DFT results

compound  symmetry  theory  remark  result
K3LuBr6  C2/m, no. 12  MACE-MPA-0+D3(BJ) (machine-learned potential)  without LO-TO splitting  highest optical phonon frequency at Γ 172 1/cm
PtAgCu3  R3m  hybrid DFT (HSE06)  -  formation energy per atom 0.0 eV atom⁻¹
Ti3Zn2Al  Cmmm, no. 65  MACE-MPA-0 (machine-learned potential)  -  minimum optical phonon frequency ω_min at the Γ point (imaginary modes negative) 133.5 1/cm
VFePt2  P4/mmm, no. 123  MS0  doubtful  density of states N(E) averaged over approximately EF ± 0.2 eV 0.439 states/eV per atom; average Fermi velocity 3.942 10⁵ m/s; spin polarisation near the Fermi level -61.03 %; maximum local spin moment 2.983 Bohr magnetons
YPt3P  P4mm  DFT (r2SCAN)  -  cell volume per atom 17 Å³/atom
PdNi2Al  P4/mmm  HISS  doubtful: the cell isn't fully relaxed  density of states N(E) averaged over approximately EF ± 0.2 eV 0.339 states/eV per atom; spin polarisation near the Fermi level -34.71 %; maximum local spin moment 0.784 Bohr magnetons
Cd3Pt4In  I4/mmm, no. 139  PET-OMAD-S (machine-learned potential)  -  VRH shear modulus G 51.76 GPa; isotropic Young's modulus in the Voigt–Reuss–Hill (VRH) scheme 139.8 GPa; second-order elastic constant C11 206.4 GPa; second-order elastic constant C12 121.2 GPa; second-order elastic constant C13 136.3 GPa; second-order elastic constant C33 206.9 GPa
In2Al2AsSb3  R3m, no. 160  hybrid DFT (HSE06)  -  calculated electronic band gap 0.4 eV